{"compound": "splitting of adsorbed CO into carbon and oxygen adatoms on the (111) surface of iridium precovered with 3.9 CO per square nanometer", "system": "A = 1.03 nm²", "method": "rev-vdW-DF2", "TS C···O distance (bond cleavage) [angstrom]": 1.83, "modulus of the imaginary harmonic frequency of the transition structure on a rigid slab [cm⁻¹]": 469, "net QTAIM charge on the adsorbate in the transition state [e]": -0.91, "zero-point vibrational energy correction to the forward reaction barrier [eV]": -0.08}
{"compound": "transition state of the gas-phase abstraction Si(CH3)3(N(CH3)2) + NH2 → Si(CH3)3(N(CH2)(CH3)) + NH3", "system": "along the doublet reaction coordinate", "method": "ωB97X-D3(BJ)", "imaginary-mode wavenumber (magnitude) [cm⁻¹]": 1050, "total Hirshfeld charge of the reactant 1 fragment [e]": 0.10, "summed atomic spin populations Σρ_spin of the reactant 1 fragment": 0.40}
{"compound": "interstitial O near the interface of amorphous Al2O3 on amorphous In3GaZn2O8", "system": "5.6 Å into the amorphous Al2O3 from interface 1, bonded to 1 Al + 1 O at charge 0, bonded to 3 Al at charge -2", "method": "HSE06", "remark": "one site in one model; a metastable level; the defect moves or rebonds away from this site; its depth differs with its charge; this method missed its lab check", "defect level (-1/-2) above E_V of a-Al2O3 [eV]": 2.03, "separation between the amorphous Al2O3 conduction-band edge and the -1/-2 trap level, E_C − E_t [eV]": 3.41}
{"compound": "β-Si3N4(0001) surface with 6.0 NH2/nm² and 6.0 NH/nm²", "system": "reaction N-H* + GeF4 → N-GeF3* + HF (first ligand exchange), simulation cell of area 1.50 nm²", "method": "r2SCAN+rVV10", "TS bond length of the new Ge-N bond [angstrom]": 1.84, "TS bond length of the scissile N-H bond [angstrom]": 1.29, "TS bond length of the scissile Ge-F bond [angstrom]": 2.34, "lower limit on ν_i of the TS imaginary mode [cm⁻¹]": 472}
{"compound": "phosphorus-doped ZnTe (F-43m) with a dopant concentration of 2.8×10²⁰ atoms/cm³ (1.56% of the tellurium replaced)", "system": "neutral dopants in a periodic supercell, lattice constants fixed at the undoped r2SCAN+rVV10 values, without SOC", "method": "LAK on r2SCAN geometries", "remark": "not checked against measurements", "height of the L valley above the bottom of the conduction band in the pure host [eV]": 0.255, "doping-induced change in the conduction valley offset E_L − E_c [eV]": 0.010}
{"compound": "monoclinic HfO2 (011) twin boundary, N on O site", "system": "substitution for O, distance to boundary plane 3.4 Å, q = -1, one solute atom every 1.13 nm²", "method": "r2SCAN", "remark": "not checked against measurements; no finite-size charge correction; the two grains differ in potential", "energy change on moving the solute from a substitutional site in bulk HfO2 to the segregation site [eV]": -0.49}
{"compound": "bare InP(110)", "system": "F atom (bonded to P of the surface) of reacted SF6 (split into F3S (with no bond to the surface), 2 × F (on In) and F (on P)), coverage 0.68 per nm²", "method": "r2SCAN+rVV10", "remark": "other products may be lower", "F(adsorbate)-P(surface) bond distance [angstrom]": 1.63, "height h above the top non-H atom of the adsorbate-free slab [angstrom]": 0.9}
{"compound": "amorphous gallium zinc oxide with an atomic Ga:Zn ratio of 2:1", "system": "O atom (neighbours Ga at 1.80 Å (which has 4 O), Ga at 1.85 Å (4 O), Zn at 2.00 Å (4 O); 3.36 Å from the defect) at an O vacancy (charge +2; the missing O was bonded to 2 Ga and 1 Zn; nearest metals Zn at 2.6 Å, Ga at 2.9 Å, Ga at 3.0 Å, Ga at 3.1 Å and Ga at 3.2 Å), 1 eV line broadening, absolute energy scale set by the measured peak of ZnO", "method": "LAK with a full core hole on r2SCAN geometries", "remark": "such values missed their lab check; a learned potential made the glass", "E_onset (O K-edge, σ = 0.25 Mb) [eV]": 532.50, "O K-edge XAS centroid (528–548 eV) [eV]": 538.89, "O K-edge XAS peak position (1st of 2 peaks) [eV]": 535.5, "energy position of oxygen K-edge XANES peak 2 of 2 [eV]": 539.2}
{"compound": "bimolecular gas-phase abstraction step CF3 + B(CH3)3 → CHF3 + B(CH2)(CH3)2", "method": "PBE0-D3(BJ)//ωB97X-D3(BJ)", "molar reaction enthalpy Δ_rH at T = 298 K [kJ mol⁻¹]": -35.5}
{"compound": "amorphous In-Ga-Zn oxide (In:Ga:Zn = 1:4:1)", "system": "Ga atom (bonded to 5 O; 3.39 Å from the defect) at an O vacancy holding one H (charge +1; as H on metal; the missing O was bonded to 1 In and 2 Ga; nearest metals Ga at 2.1 Å, In at 2.5 Å, Ga at 2.6 Å, Ga at 3.2 Å and Ga at 3.4 Å)", "method": "HSE06 on r2SCAN geometries", "remark": "such values missed their lab check; a learned potential made the glass", "gallium-71 quadrupolar coupling C_Q [MHz]": 3.2}
{"compound": "dissociation of adsorbed SiH3CH3 into adsorbed CH3 and SiH3 on the Si-terminated (112) surface of tetragonal WSi2 carrying 6.4 Br atoms per nm²", "system": "A = 1.24 nm²", "method": "rev-vdW-DF2", "remark": "this method missed its lab check on clean surfaces' barriers; the layer has a lower arrangement that the search missed; the surface itself rearranges; the layer rearranges into a higher form than its reference, and a lower one may exist; only an estimate, as no saddle converged", "transition-state energy referenced to the vapour-phase reactant [eV]": 2.15, "change in apparent activation energy relative to the clean surface, both measured from the gas phase [eV]": 1.25}
{"compound": "2H-aluminum nitride", "system": "Sb_N center, charge +2, spin 1, about Cs symmetry, nucleus: N with 4 Al at 1.85 to 1.92 Å, 3.15 Å from the atom with the most spin, mean of 2 alike", "method": "r2SCAN on HSE06 geometries", "remark": "in a test radical the isotropic part was over 25% off the all-electron value", "isotropic part of the nitrogen-14 hyperfine tensor [MHz]": 7.63, "¹⁴N anisotropic hyperfine constant b (A∥ = a + 2b) [MHz]": 2.72}
{"compound": "amorphous multicomponent oxide with In, Ga and Zn cations in a mole ratio of 2:1:3", "system": "O atom (bonded to 2 In, 1 Ga and 1 Zn at 1.87 to 2.36 Å), sample 4, generated by quenching, no defect introduced", "method": "r2SCAN", "remark": "such values missed their lab check; a learned potential made the glass", "¹⁷O quadrupole coupling constant (C_Q) [MHz]": 3.06, "quadrupole asymmetry parameter η": 0.71}
{"compound": "SiH2Cl2* → SiH2Cl* + Cl* step on PtSi(011) with Si termination, axes b < a < c, and 5.1 F per nm² preadsorbed", "system": "A = 1.58 nm²", "method": "rev-vdW-DF2", "remark": "not checked against measurements; the surface itself rearranges; the layer rearranges into a higher form than its reference, and a lower one may exist", "Δ_rE for separately adsorbed species [eV]": 0.93}
{"compound": "Al(EtCp) adsorbed on Al-terminated Ni2Al3(10-11)", "method": "RPBE//rev-vdW-DF2", "remark": "the same calculation in rev-vdW-DF2 missed its lab check on binding energies", "free energy of adsorption with harmonic vibrational contributions at 200 °C and 10 Pa [eV]": 0.08, "free energy of adsorption with harmonic vibrational contributions at 300 °C and 10 Pa [eV]": 0.35, "free energy of adsorption with harmonic vibrational contributions at 400 °C and 10 Pa [eV]": 0.61}
{"compound": "isolated slab of 6 cation layers cleaved from bulk rutile TiO2 (P42/mnm) along the (100) plane", "system": "2×2 supercell, 5 HF adsorbed on each surface per 54 Å² cell", "method": "r2SCAN on r2SCAN+rVV10 geometries", "remark": "not checked against measurements; some molecules are loosely bound and turn easily; sensitive to the arrangement of H", "magnitude of the vacuum-level offset between the two faces [eV]": 0.01}
{"compound": "cluster of 3 Cu atoms on Si(111) with each top Si atom bonded to one CH3", "system": "most stable structure located, not reacted with the substrate", "method": "rev-vdW-DF2", "remark": "the same calculation in r2SCAN+rVV10 missed its lab check; an atom lies within the surface; may include a change of the surface itself; the lowest form lies wholly beneath the top layer; a much lower form may have been missed; rests on an intact structure that is metastable against reacting with the surface; the flat form may be barely stable, or a saddle; the flat form isn't level", "cluster binding energy per atom vs. separated adatoms on the surface (positive = bound) [eV]": 0.11, "energy required to detach a single atom from the cluster onto the bare surface as an isolated adatom [eV]": 0.26}
{"compound": "shorted FeCAP made of (001)-oriented Pca21 Hf0.5Zr0.5O2 and (111)-oriented, titanium-terminated TiN electrodes", "system": "8 cation planes thick, ordered alloy, rock-salt TiN strained to fit the film, abrupt single-domain model, polarization counted from cubic fluorite, with Pt in place of the metal of the electrode's first plane at its top interface", "method": "r2SCAN+rVV10", "remark": "not checked against measurements; an electrode reconstructed; such voltages were far off in lab checks, mostly with the wrong sign", "built-in voltage V_bi (top minus bottom electron barrier, D = 0) [V]": 1.97}
{"compound": "monoclinic zirconia", "system": "C_i center, total magnetic moment 1 μB for q = +3 and 0 μB for q = +2, metastable configuration at q = +2", "method": "HISS", "remark": "one charge is never the lowest (negative U); such values missed their lab check", "photon energy of vertical emission on electron capture at charge +3, if radiative [eV]": 1.04, "vertical absorption energy for exciting an electron from the defect at charge +2 to the conduction band [eV]": 4.93}
{"compound": "gas-phase oxidative addition Ru(cod)(CO)2 + HCl → RuH(cod)Cl(CO)2", "system": "cod: 1,5-cyclooctadiene", "method": "ωB97X-D3(BJ)", "reaction entropy change ΔS at 298 K and a pressure of 1 bar [J/(mol K)]": -154.0, "zero-point energy difference (products minus reactants) [kJ mol⁻¹]": 13.1}
{"compound": "ferroelectric orthorhombic (Pca2_1) ZrO2(111) sandwiched between short-circuited Ag(111) electrodes", "system": "6 cation layers, mismatch taken up by straining the fcc Ag, abrupt interfaces, no domain walls, P = 0 taken at cubic fluorite", "method": "TASK on r2SCAN+rVV10 geometries", "remark": "the same calculation in r2SCAN+rVV10 missed its lab check; the electrode is strained by up to 6.2%; includes any change in the interface's bonding", "Φ_n(P away from electrode) − Φ_n(P toward electrode) [eV]": 0.55}
{"compound": "SiH3N(CH3)2(ads) → N(CH3)2(ads) + SiH3(ads) on CoSi2(111) (Si termination, Si precoverage 16.1 nm⁻²)", "system": "A = 1.12 nm²", "method": "harmonic transition-state theory on r2SCAN+rVV10//rev-vdW-DF2", "remark": "the same calculation in rev-vdW-DF2 missed its lab check on clean surfaces' barriers; may be too fast, as any rise to the separated fragments isn't counted", "log10 k_fwd (s⁻¹) at 200 °C": 8.5, "log10 k_fwd (s⁻¹) at 300 °C": 9.3, "log10 k_fwd (s⁻¹) at 400 °C": 9.8, "log₁₀ of the surface reaction probability per collision from the gas phase at 300 °C": -1.1}
{"compound": "amorphous indium gallium oxide with an atomic In:Ga ratio of 1:2", "system": "Ga atom (bonded to 4 O; 3.78 Å from the defect) at interstitial H (charge -1; as a hydroxyl; nearest metals Ga at 2.5 Å, Ga at 2.6 Å, In at 2.9 Å, In at 3.1 Å and Ga at 3.3 Å)", "method": "r2SCAN", "remark": "such values missed their lab check; a learned potential made the glass; it may ionize in a larger cell; metals trap two of the electrons, and in HSE06 such forms are almost never as stable as charge +1", "gallium-71 quadrupolar coupling C_Q [MHz]": -19.6, "quadrupole asymmetry parameter η": 0.77}
{"compound": "amorphous Si2N2O with 1.7 NH2, 3.4 OH and 3.4 NH per nm²", "system": "etch step (*NH)2(*O)Si(OH) + H2O(g) + H2O(g) → (*NH)(*O)Si(OH)2 + *NH2 + H2O(g) (H2O breaking the Si-N back bond, with a second H2O as the proton's relay), at the Si that starts bonded to O at 1.62, O at 1.66, N at 1.70 and N at 1.73 Å, whose 1.73 Å bond breaks, 1.18 nm² cell", "method": "RPBE//r2SCAN+rVV10", "remark": "not checked against measurements; one patch of a glass that a learned potential made; one site of one small amorphous model; the surface is metastable, as it has a lower form", "co-adsorption energy of the two reactant molecules (negative if bound) [eV]": -0.65, "energy of the separated products relative to the separated reactants for the best site found [eV]": -0.27}